Simulation summary

[r2SCAN on HSE06 geometries] HfO₂ [Pca2₁], Y atom occupying a Hf lattice site (YHf), charge +1, spin 1, about C1 symmetry, nucleus: Hf with 7 O at 2.02 to 2.18 Å, 2.18 Å from the atom with the most spin (remark: a lower, rearranged state exists; the defect's images may have set the spin's place; the electron may be partly the host's own; the isotropic part lacks core polarization): isotropic ¹⁷⁷Hf hyperfine coupling a = -13.7 MHz, axial ¹⁷⁷Hf hyperfine coupling b (A∥ = a + 2b) = -0.32 MHz
[PBEsol on HSE06 geometries] hafnon (HfSiO₄), N atom occupying an O lattice site adjacent to a N atom occupying an O lattice site (NO–NO), charge +1, spin 1/2, about C1 symmetry, nucleus: Hf with 7 O at 2.09 to 2.28 Å and 1 N at 2.39 Å, 3.27 Å from the atom with the most spin (remark: a lower, rearranged state exists; the isotropic part lacks core polarization): isotropic ¹⁷⁷Hf hyperfine coupling a = 42.6 MHz, axial ¹⁷⁷Hf hyperfine coupling b (A∥ = a + 2b) = 5.67 MHz
[r2SCAN on HSE06 geometries] ZrHfO₄ [Pc], Ti atom occupying a Hf lattice site adjacent to a La atom occupying a Zr lattice site (TiHf–LaZr), polar orthorhombic phase, Hf and Zr in alternate (001) planes, charge 0, spin 1/2, about C1 symmetry, nucleus: Hf with 7 O at 2.01 to 2.32 Å, 2.14 Å from the atom with the most spin (remark: a lower, rearranged state exists; the isotropic part lacks core polarization): isotropic ¹⁷⁷Hf hyperfine coupling a = -5.56 MHz, axial ¹⁷⁷Hf hyperfine coupling b (A∥ = a + 2b) = 2.20 MHz